Computed values

r2SCAN+U gives orthorhombic Ba2CuF6 [Cmce, orthorhombic] a mean Ba Bader volume of 23.0 Å^3, a mean Cu Bader volume of 8.9 Å^3 and a mean F Bader volume of 13.5 Å^3.